CuZrHfMg in P4mm; DFT-r2SCAN; free-carrier plasma energy without interband screening: 3.49 eV; lowest of the three principal unscreened plasma energies: 2.88 eV; ħω of the lowest plasmon: 14.85 eV; LSPR quality factor −ε′/ε″ (λ = 633 nm): 0.17; solar absorptance α_s (opaque): 39 %; visible light transmittance of a 10 nm film: 21 %
SnPd2BaAs in I4/mmm; DFT-r2SCAN; free-carrier plasma energy without interband screening: 4.38 eV; lowest of the three principal unscreened plasma energies: 3.05 eV; ħω of the lowest plasmon: 12.39 eV; LSPR quality factor −ε′/ε″ (λ = 633 nm): 0.25; solar absorptance α_s (opaque): 44 %; visible light transmittance of a 10 nm film: 40 %
SrIrIn3Ga in Pmma; DFT-r2SCAN; free-carrier plasma energy without interband screening: 3.86 eV; lowest of the three principal unscreened plasma energies: 3.17 eV; ħω of the lowest plasmon: 12.42 eV; solar absorptance α_s (opaque): 46 %; visible light transmittance of a 10 nm film: 15 %; hyperbolic spectral bandwidth Δ(ħω): 0.00 eV
CaAg12 in I4/mmm; DFT-r2SCAN; free-carrier plasma energy without interband screening: 6.70 eV; lowest of the three principal unscreened plasma energies: 6.42 eV; ħω of the lowest plasmon: 7.38 eV; LSPR quality factor −ε′/ε″ (λ = 633 nm): 4.4; solar absorptance α_s (opaque): 13 %; visible light transmittance of a 10 nm film: 52 %
Ca2Ir3Si5 in C2/c; DFT-r2SCAN; free-carrier plasma energy without interband screening: 2.28 eV; lowest of the three principal unscreened plasma energies: 1.78 eV; ħω of the lowest plasmon: 18.78 eV; solar absorptance α_s (opaque): 51 %; visible light transmittance of a 10 nm film: 34 %; hyperbolic spectral bandwidth Δ(ħω): 0.00 eV
Ni3Mn in Pmmn; DFT-r2SCAN; free-carrier plasma energy without interband screening: 5.23 eV; lowest of the three principal unscreened plasma energies: 5.05 eV; LSPR quality factor −ε′/ε″ (λ = 633 nm): 0.26; solar absorptance α_s (opaque): 37 %; visible light transmittance of a 10 nm film: 22 %; hyperbolic spectral bandwidth Δ(ħω): 0.00 eV
Al8Au4CaSi in P4mm; DFT-r2SCAN; free-carrier plasma energy without interband screening: 4.74 eV; lowest of the three principal unscreened plasma energies: 3.02 eV; ħω of the lowest plasmon: 15.68 eV; LSPR quality factor −ε′/ε″ (λ = 633 nm): 0.03; solar absorptance α_s (opaque): 39 %; visible light transmittance of a 10 nm film: 45 %
Al6PtCa in P4/mmm; DFT-r2SCAN; free-carrier plasma energy without interband screening: 5.17 eV; lowest of the three principal unscreened plasma energies: 4.62 eV; ħω of the lowest plasmon: 14.95 eV; solar absorptance α_s (opaque): 40 %; visible light transmittance of a 10 nm film: 21 %; hyperbolic spectral bandwidth Δ(ħω): 0.00 eV
Pd3NiSr2Sb4 in P-4m2; DFT-r2SCAN; free-carrier plasma energy without interband screening: 3.91 eV; lowest of the three principal unscreened plasma energies: 2.14 eV; ħω of the lowest plasmon: 13.41 eV; LSPR quality factor −ε′/ε″ (λ = 633 nm): 0.58; solar absorptance α_s (opaque): 41 %; visible light transmittance of a 10 nm film: 51 %
Al3Ga8Y3 in Immm; DFT-r2SCAN; free-carrier plasma energy without interband screening: 4.31 eV; lowest of the three principal unscreened plasma energies: 3.61 eV; ħω of the lowest plasmon: 14.42 eV; LSPR quality factor −ε′/ε″ (λ = 633 nm): 0.33; solar absorptance α_s (opaque): 31 %; visible light transmittance of a 10 nm film: 14 %
GaIr4Sc5 in P4/mmm; DFT-r2SCAN; free-carrier plasma energy without interband screening: 3.50 eV; lowest of the three principal unscreened plasma energies: 3.36 eV; ħω of the lowest plasmon: 12.83 eV; LSPR quality factor −ε′/ε″ (λ = 633 nm): 0.49; solar absorptance α_s (opaque): 41 %; visible light transmittance of a 10 nm film: 34 %
SrPdSnSb in Cmcm; r²SCAN+rVV10; free-carrier plasma energy without interband screening: 4.09 eV; lowest of the three principal unscreened plasma energies: 2.74 eV; ħω of the lowest plasmon: 12.41 eV; LSPR quality factor −ε′/ε″ (λ = 633 nm): 0.27; solar absorptance α_s (opaque): 42 %; visible light transmittance of a 10 nm film: 33 %
Ta2Se2S in P2_1/m; DFT-r2SCAN; free-carrier plasma energy without interband screening: 2.06 eV; lowest of the three principal unscreened plasma energies: 1.19 eV; ħω of the lowest plasmon: 21.72 eV; solar absorptance α_s (opaque): 60 %; visible light transmittance of a 10 nm film: 42 %; hyperbolic spectral bandwidth Δ(ħω): 0.00 eV
In2Mg3Ca3 in P-62m; DFT-r2SCAN; free-carrier plasma energy without interband screening: 4.37 eV; lowest of the three principal unscreened plasma energies: 3.40 eV; ħω of the lowest plasmon: 10.80 eV; LSPR quality factor −ε′/ε″ (λ = 633 nm): 1.5; solar absorptance α_s (opaque): 29 %; visible light transmittance of a 10 nm film: 44 %
SnGa7In2 in Cmmm; DFT-r2SCAN; free-carrier plasma energy without interband screening: 7.06 eV; lowest of the three principal unscreened plasma energies: 5.92 eV; ħω of the lowest plasmon: 12.76 eV; LSPR quality factor −ε′/ε″ (λ = 633 nm): 1.3; solar absorptance α_s (opaque): 16 %; visible light transmittance of a 10 nm film: 11 %
Ir3W2Nb in P4/mmm; DFT-r2SCAN; free-carrier plasma energy without interband screening: 7.19 eV; lowest of the three principal unscreened plasma energies: 5.73 eV; solar absorptance α_s (opaque): 38 %; visible light transmittance of a 10 nm film: 13 %; hyperbolic spectral bandwidth Δ(ħω): 0.00 eV; mean imaginary part of the interband dielectric function from 800 to 2500 nm: 19
PtRh3B2 in Pm; DFT-r2SCAN; free-carrier plasma energy without interband screening: 4.46 eV; lowest of the three principal unscreened plasma energies: 3.74 eV; ħω of the lowest plasmon: 17.17 eV; LSPR quality factor −ε′/ε″ (λ = 633 nm): 0.18; solar absorptance α_s (opaque): 39 %; visible light transmittance of a 10 nm film: 25 %
Au6ZrSc2 in C2/m; DFT-r2SCAN; free-carrier plasma energy without interband screening: 2.96 eV; lowest of the three principal unscreened plasma energies: 2.44 eV; ħω of the lowest plasmon: 11.45 eV; solar absorptance α_s (opaque): 47 %; visible light transmittance of a 10 nm film: 29 %; hyperbolic spectral bandwidth Δ(ħω): 0.00 eV
In3Pt4Ba2 in Cmce; DFT-r2SCAN; free-carrier plasma energy without interband screening: 3.28 eV; lowest of the three principal unscreened plasma energies: 3.15 eV; ħω of the lowest plasmon: 11.86 eV; LSPR quality factor −ε′/ε″ (λ = 633 nm): 0.21; solar absorptance α_s (opaque): 40 %; visible light transmittance of a 10 nm film: 33 %
Al2Ag2Y in I4/mmm; DFT-r2SCAN; free-carrier plasma energy without interband screening: 6.22 eV; lowest of the three principal unscreened plasma energies: 5.48 eV; ħω of the lowest plasmon: 12.33 eV; LSPR quality factor −ε′/ε″ (λ = 633 nm): 0.36; solar absorptance α_s (opaque): 36 %; visible light transmittance of a 10 nm film: 34 %
Ga2RhSc2 in P4/mbm; DFT-r2SCAN; free-carrier plasma energy without interband screening: 3.37 eV; lowest of the three principal unscreened plasma energies: 2.13 eV; ħω of the lowest plasmon: 15.29 eV; solar absorptance α_s (opaque): 44 %; visible light transmittance of a 10 nm film: 22 %; hyperbolic spectral bandwidth Δ(ħω): 0.00 eV
In4Rh2Hf5 in Pbam; DFT-r2SCAN; free-carrier plasma energy without interband screening: 2.73 eV; lowest of the three principal unscreened plasma energies: 1.09 eV; ħω of the lowest plasmon: 14.28 eV; solar absorptance α_s (opaque): 43 %; visible light transmittance of a 10 nm film: 20 %; hyperbolic spectral bandwidth Δ(ħω): 0.05 eV
Nb5Ti5As6 in Amm2; DFT-r2SCAN; free-carrier plasma energy without interband screening: 1.65 eV; lowest of the three principal unscreened plasma energies: 1.59 eV; ħω of the lowest plasmon: 20.39 eV; LSPR quality factor −ε′/ε″ (λ = 633 nm): 0.05; solar absorptance α_s (opaque): 41 %; visible light transmittance of a 10 nm film: 20 %
Pd2Fe in I4/mmm; DFT-r2SCAN; free-carrier plasma energy without interband screening: 5.96 eV; lowest of the three principal unscreened plasma energies: 5.81 eV; LSPR quality factor −ε′/ε″ (λ = 633 nm): 0.12; solar absorptance α_s (opaque): 34 %; visible light transmittance of a 10 nm film: 19 %; hyperbolic spectral bandwidth Δ(ħω): 0.00 eV